Calculations on the reaction [Sn(C2O4)(OH)2(H2O)2](aq) ⇌ [Sn(C2O4)(OH)3(H2O)]⁻(aq) + H⁺(aq) (ligand, in any protonation state: oxalate) with PBE0-D3(BJ)/SMD//B3LYP-D4 with 12 explicit outer waters (remark: the same calculation in ωB97M-V/SMD missed its lab check; the method's mean absolute error on like measurements is 2.2 log units) yield a pKa at 25 °C of 0.6.
Calculations on the reaction [Cr(C6H5O7)(H2O)3](aq) ⇌ [Cr(C6H5O7)(OH)(H2O)2]⁻(aq) + H⁺(aq) (ligand, in any protonation state: citrate) with ωB97M-V/SMD//B3LYP-D4 with 12 explicit outer waters (remark: this method missed its lab check; the method's mean absolute error on like measurements is 1.6 log units) yield a pKa at 25 °C of 6.8 and a standard Gibbs energy of reaction at 25 °C of 38.7 kJ/mol.
Calculations on the reaction [As(C2H3O2)(OH)2](aq) ⇌ [AsO(C2H3O2)(OH)]⁻(aq) + H⁺(aq) (ligand, in any protonation state: acetate) with ωB97M-V/C-PCM//B3LYP-D4 with no outer waters and a literature proton hydration energy (remark: the same calculation in ωB97M-V/SMD missed its lab check) yield a pKa at 25 °C of 10.2.
Calculations on the deprotonation of [Ce(C2H7O7P2)(H2O)6]²⁺ in water to give [Ce(C2H6O7P2)(H2O)6]⁺ and H⁺ (ligand, in any protonation state: 1-hydroxyethane-1,1-diphosphonate) with r2SCAN-D4/SMD//B3LYP-D4 with 12 explicit outer waters (remark: the same calculation in ωB97M-V/SMD missed its lab check; the method's mean absolute error on like measurements is 2.6 log units; Ce's f orbital was held fixed, which can move it by several kJ/mol) yield a pKa at 25 °C of -2.5.
Calculations on the aqueous equilibrium [La(HSO4)(H2O)7]²⁺ + H2O ⇌ [La(SO4)(H2O)8]⁺ + H⁺ (ligand, in any protonation state: sulfate) with LC-ωPBE-D3(BJ)/SMD//B3LYP-D4 with no outer waters and a literature proton hydration energy (remark: the same calculation in ωB97M-V/SMD missed its lab check; the method's mean absolute error on like measurements is 4.1 log units) yield a pKa at 25 °C of 1.8.
Calculations on the reaction [Pd(C3H3O4)(H2O)3]⁺ ⇌ [Pd(C3H2O4)(H2O)2] + H2O + H⁺ in aqueous solution (ligand, in any protonation state: malonate) with ωB97M-V/SMD//B3LYP-D4 with 12 explicit outer waters plus a DLPNO-CCSD(T) correction found without them (remark: the same calculation in ωB97M-V/SMD missed its lab check; the method's mean absolute error on like measurements is 1.9 log units) yield a pKa at 25 °C of -1.8.
Calculations on the formation of [WO2(H3SiO4)2(OH)]⁻ from aqueous [WO2(H3SiO4)2(H2O)2] with release of H2O and H⁺ (ligand, in any protonation state: silicate) with PBE0-D3(BJ)/SMD//B3LYP-D4 with no outer waters and a literature proton hydration energy (remark: the same calculation in ωB97M-V/SMD missed its lab check; the method's mean absolute error on like measurements is 4.1 log units) yield a pKa at 25 °C of 2.7.
With ωB97M-V/C-PCM//B3LYP-D4 with no outer waters and a literature proton hydration energy, we obtain for H⁺ dissociation from aqueous [Au(SO4)(H2O)]⁻ to form [Au(SO4)(OH)]²⁻ (ligand, in any protonation state: sulfate) (remark: the same calculation in ωB97M-V/SMD missed its lab check) a pKa at 25 °C of 4.1.
With ωB97M-V/SMD//B3LYP-D4 with 12 explicit outer waters, we obtain for the dissociation step [Mn(H3SiO4)(H2O)5]⁺ = [Mn(H3SiO4)(OH)(H2O)4] + H⁺ (aqueous) (ligand, in any protonation state: silicate) (remark: this method missed its lab check; the method's mean absolute error on like measurements is 1.6 log units) a pKa at 25 °C of 9.2 and a standard Gibbs energy of reaction at 25 °C of 52.4 kJ/mol.
With r2SCAN-D4/SMD//B3LYP-D4 with 12 explicit outer waters, we obtain for the reaction [Cd(C6H4O2)(H2O)3](aq) ⇌ [Cd(C6H4O2)(OH)(H2O)2]⁻(aq) + H⁺(aq) (ligand, in any protonation state: catecholate) (remark: the same calculation in ωB97M-V/SMD missed its lab check; the method's mean absolute error on like measurements is 2.6 log units) a pKa at 25 °C of 8.8.